{"formula": "CrBr2", "sg": "C2/m", "case": "under 3 GPa", "xc": "LDA", "remark": "not the ground state; doubtful: it relaxed to a cell whose proportions differ from the given one's by over 8%", "net magnetic moment μ [μ_B/atom]": 1.33}
{"formula": "VCoS2Br2", "case": "sheet", "xc": "HSEsol", "net magnetic moment μ [μ_B/atom]": 0.33}
{"formula": "Cr4FeMgO8", "sg": "Imm2", "case": "-0.75% [100] uniaxial strain", "xc": "r2SCAN", "net magnetic moment μ [μ_B/atom]": 0.29}
{"formula": "Ni2Co3Mn3N2", "sg": "P-4m2", "xc": "optB88-vdW", "net magnetic moment μ [μ_B/atom]": 0.98}
{"formula": "Fe2CoO4", "sg": "Fd-3m", "case": "+0.5% equibiaxial strain in (001)", "lab value": "unstrained Fe2CoO4 (spinel, Fd-3m): saturation moment per atom = 0.529 μB (0 K)", "xc": "PBEsol", "net magnetic moment μ [μ_B/atom]": 0.71}
{"formula": "FeInO3", "sg": "P6_3/mmc", "xc": "SCAN", "net magnetic moment μ [μ_B/atom]": 0.97}
{"formula": "CrZrNbN3", "sg": "I4mm", "xc": "r2SCAN", "remark": "not the ground state", "net magnetic moment μ [μ_B/atom]": 0.41}
{"formula": "NiMnAs2", "sg": "P-3m1", "xc": "PBE", "remark": "not the ground state", "net magnetic moment μ [μ_B/atom]": 0.58}
{"formula": "Ga2Fe9Ge", "sg": "I4/mmm", "xc": "vdW-DF-cx", "net magnetic moment μ [μ_B/atom]": 1.49}
{"formula": "NiPtCo2Fe2", "sg": "Amm2", "case": "+2% equibiaxial strain in (001)", "xc": "vdW-DF", "net magnetic moment μ [μ_B/atom]": 1.67}
{"formula": "D022 VPd3", "sg": "I4/mmm", "case": "+2.4% biaxial strain in the (001) plane, other dimensions held", "xc": "revPBE", "net magnetic moment μ [μ_B/atom]": 0.24}
{"formula": "H12CrN4Cl2I", "sg": "C2/m", "xc": "PBEsol", "net magnetic moment μ [μ_B/atom]": 0.15}